formula & space group & system & functional & remark & result & observed \\
\hline
Li$_{2}$TeO$_{4}$ & P2$_{1}$/c, monoclinic & - & r2SCAN+rVV10 & - & density 4.62 g/cc; energy relative to the most stable decomposition products 30 meV/atom; cohesive energy E$_{c}$ 4.15 eV/atom & Li2TeO4 (tetragonal, distorted inverse spinel, P4122): density 4.48 g/cm³ (measured density) \\
Y$_{5}$Zr$_{3}$N$_{8}$ & R$\bar{3}$m, rhombohedral & - & r2SCAN & - & intrinsic resistivity at 300 K 15.0 micro-ohm cm & - \\
Rh4GaGe3 & R3 & - & r2SCAN & - & density 10.15 g/cc; energy relative to the most stable decomposition products 57 meV/atom; cohesive energy E$_{c}$ 5.07 eV/atom; D(E$_{F}$) 0.61 per eV per atom & - \\
Cu$_{2}$SiSe$_{3}$ & Cc, monoclinic & - & AMSET without the carriers' screening of phonons (r2SCAN's bands fitted to HSE06's, with spin-orbit coupling) & - & S (AMSET, n$_{e}$ = 10¹⁹ cm⁻³, T = 600 K) -176 uV/K; polar optical phonon scattering rate of electrons in the pure crystal at 600 K 23.8 per ps; polar optical phonon (POP) fraction of intrinsic electron scattering at 600 K 87 % & - \\
ScAu3 & Pmmn & - & r2SCAN & - & compression modulus 135 GPa & - \\
Hf$_{2}$ZrGeO$_{8}$ & I$\bar{4}$2m, tetragonal & - & r2SCAN & - & density 8.26 g/cc; energy relative to the most stable decomposition products 11 meV/atom; cohesive energy E$_{c}$ 7.04 eV/atom & - \\
AuSbTe & C2/c, monoclinic & (010)-oriented surface & r2SCAN+rVV10 & - & E$_{surf}$ 0.41 J m-2 & - \\
AgZn(SeO$_{4}$)$_{2}$ & C2/m, monoclinic & - & r2SCAN & without LO-TO splitting & maximum zone-center phonon frequency (no LO-TO splitting) 909 cm-1 & - \\